First-principles data

## La4Y4Sc [I4/mmm]
DFT (r2SCAN) results
3d-projected electron count per Sc site in the occupied bands: 1.6
barycentre of the filled part of the Sc 3d band referenced to the Fermi energy: -0.80 eV

## Sc6C2O [Pnnm]
DFT (r2SCAN) results
3d-projected electron count per Sc site in the occupied bands: 1.8
barycentre of the filled part of the Sc 3d band referenced to the Fermi energy: -1.80 eV
2p-projected electron count per C site in the occupied bands: 3.5
barycentre of the filled part of the C 2p band referenced to the Fermi energy: -2.63 eV
2p-projected electron count per O site in the occupied bands: 5.0
barycentre of the filled part of the O 2p band referenced to the Fermi energy: -6.23 eV

## Sr5CaS6 [C2/m]
r²SCAN+rVV10 results
3p-projected electron count per S site in the occupied bands: 5.5
mean energy of the filled sulfur 3p states measured from the valence band edge: -1.14 eV

## Fr2Ti2O5 [C2/m]
r²SCAN+U results
3d-projected electron count per Ti site in the occupied bands: 2.0
mean energy of the filled titanium 3d states measured from the valence band edge: -2.13 eV
2p-projected electron count per O site in the occupied bands: 5.0
mean energy of the filled oxygen 2p states measured from the valence band edge: -1.47 eV

## BaIr2In2 [I4/mmm]
DFT (r2SCAN) results
5p-projected electron count per Ba site in the occupied bands: 5.9
barycentre of the filled part of the Ba 5p band referenced to the Fermi energy: -13.28 eV
5d-projected electron count per Ir site in the occupied bands: 8.2
barycentre of the filled part of the Ir 5d band referenced to the Fermi energy: -2.50 eV
5s-projected electron count per In site in the occupied bands: 1.2
barycentre of the filled part of the In 5s band referenced to the Fermi energy: -5.89 eV

## UGa3 [Pm-3m]
DFT (r2SCAN) results
6d-projected electron count per U site in the occupied bands: 3.2
barycentre of the filled part of the U 6d band referenced to the Fermi energy: -2.95 eV
5f-projected electron count per U site in the occupied bands: 2.9
barycentre of the filled part of the U 5f band referenced to the Fermi energy: -0.86 eV
4s-projected electron count per Ga site in the occupied bands: 1.0
barycentre of the filled part of the Ga 4s band referenced to the Fermi energy: -5.89 eV

## Li2Rh2GeO6 [C2/m]
DFT (r2SCAN) results
4d-projected electron count per Rh site in the occupied bands: 7.3
mean energy of the filled rhodium 4d states measured from the valence band edge: -2.33 eV
4s-projected electron count per Ge site in the occupied bands: 0.7
mean energy of the filled germanium 4s states measured from the valence band edge: -8.13 eV
4p-projected electron count per Ge site in the occupied bands: 0.9
mean energy of the filled germanium 4p states measured from the valence band edge: -6.25 eV

## LaPdAgIn [R3m]
DFT (r2SCAN) results
5d-projected electron count per La site in the occupied bands: 2.1
barycentre of the filled part of the La 5d band referenced to the Fermi energy: -2.23 eV
4f-projected electron count per La site in the occupied bands: 0.2
barycentre of the filled part of the La 4f band referenced to the Fermi energy: -2.04 eV
4d-projected electron count per Pd site in the occupied bands: 9.3
barycentre of the filled part of the Pd 4d band referenced to the Fermi energy: -3.00 eV

## Ba2Ag6Ga3 [P-62m]
DFT (r2SCAN) results
5p-projected electron count per Ba site in the occupied bands: 6.0
barycentre of the filled part of the Ba 5p band referenced to the Fermi energy: -13.67 eV
4d-projected electron count per Ag site in the occupied bands: 9.8
barycentre of the filled part of the Ag 4d band referenced to the Fermi energy: -4.91 eV
4s-projected electron count per Ga site in the occupied bands: 1.6
barycentre of the filled part of the Ga 4s band referenced to the Fermi energy: -6.16 eV

## Y3ScS6 [P2_1/m]
DFT (r2SCAN) results
4d-projected electron count per Y site in the occupied bands: 1.7
3d-projected electron count per Sc site in the occupied bands: 1.6
3p-projected electron count per S site in the occupied bands: 4.8
mean energy of the filled sulfur 3p states measured from the valence band edge: -2.30 eV

## C12H11ClN4O2 [P-1]
r²SCAN+rVV10 results
2p-projected electron count per C site in the occupied bands: 2.6
mean energy of the filled carbon 2p states measured from the valence band edge: -5.16 eV
1s-projected electron count per H site in the occupied bands: 0.7
mean energy of the filled hydrogen 1s states measured from the valence band edge: -5.51 eV
2p-projected electron count per O site in the occupied bands: 4.6
mean energy of the filled oxygen 2p states measured from the valence band edge: -3.67 eV

## SrIn(BF4)F2 [P1]
r²SCAN+rVV10 results
2p-projected electron count per F site in the occupied bands: 5.6
mean energy of the filled fluorine 2p states measured from the valence band edge: -4.89 eV

## BaSnNb2O8 [C2/m]
DFT (r2SCAN) results
4d-projected electron count per Nb site in the occupied bands: 2.7
mean energy of the filled niobium 4d states measured from the valence band edge: -2.65 eV
2p-projected electron count per O site in the occupied bands: 4.9
mean energy of the filled oxygen 2p states measured from the valence band edge: -1.62 eV

## Au5Zn7 [C2/m]
DFT (r2SCAN) results
5d-projected electron count per Au site in the occupied bands: 9.8
barycentre of the filled part of the Au 5d band referenced to the Fermi energy: -5.15 eV
3d-projected electron count per Zn site in the occupied bands: 10
barycentre of the filled part of the Zn 3d band referenced to the Fermi energy: -7.73 eV

## NiRuRhPt [I-4m2]
DFT (r2SCAN) results
3d-projected electron count per Ni site in the occupied bands: 8.7
barycentre of the filled part of the Ni 3d band referenced to the Fermi energy: -1.89 eV
4d-projected electron count per Ru site in the occupied bands: 7.2
barycentre of the filled part of the Ru 4d band referenced to the Fermi energy: -2.98 eV
4d-projected electron count per Rh site in the occupied bands: 8.2
barycentre of the filled part of the Rh 4d band referenced to the Fermi energy: -3.15 eV

## pyrochlore Y2Ge2O7 [Fd-3m]
DFT (r2SCAN) results
4d-projected electron count per Y site in the occupied bands: 1.1
mean energy of the filled yttrium 4d states measured from the valence band edge: -2.66 eV
4s-projected electron count per Ge site in the occupied bands: 0.6
mean energy of the filled germanium 4s states measured from the valence band edge: -7.18 eV
4p-projected electron count per Ge site in the occupied bands: 1.0
mean energy of the filled germanium 4p states measured from the valence band edge: -4.20 eV